Computed values

[r2SCAN] Mg2Cd3Te5 [R3m], (11-20) surface, 9.2 Å film: mean nearest-neighbour distance = 2.767 Å, z_max − z_min of the slab's atomic positions = 7.459 Å, minimum distance between any two atoms = 2.737 Å
[vdW-DF-cx] BaIrGa2 [P63/mmc], (10-10) facet, 7.4 Å thick layer: E_vac − E_F = 3.07 eV
[HSE06] cinnabar CdTe [P3121], Nb substituting for Cd, 1 in 12 (remark: doubtful: the moment doesn't fit the electron count, so bands are partly filled on this k-mesh): calculated largest eigenvalue gap in the neighborhood of the Fermi level = 0.594 eV, calculated energy gap between occupied and unoccupied states = 0.000 eV, cell spin magnetic moment = 1.75 μ_B, largest atomic spin magnetic moment = 1.317 μ_B; vs observed: undoped CdTe (F-43m): band gap = 1.45 eV (bulk)
[v2-sregTM] Ru2PtCuAl2 [Cmmm], neutral antisite Ru on the Cu sublattice, calculated in a cell of 24 atoms: mean density of states in a window of roughly ±0.4 eV centred on E_F = 0.727 states/eV per atom